Simulation summary

According to r2SCAN, a substitutional bismuth impurity at the zirconium site (BiZr) (8-fold site) in Mn5Si3-type Zr₅Si₃ (with 3.33% bismuth) has a density of states within about 0.4 eV of the Fermi level of 0.525 states/eV per atom. According to SG4, Ge2SnTe4 (space group P-1) has a density of states within about 0.4 eV of the Fermi level of 0.394 states/eV per atom. According to HISS, LiOsF₆ (space group R3̄) has a theoretical band gap of 4.68 eV. At the r2SCAN level, the (0001) surface of Ag2ZrCl6 (space group R-3) (11.7 Å film) shows a theoretical smallest direct gap of 2.820 eV.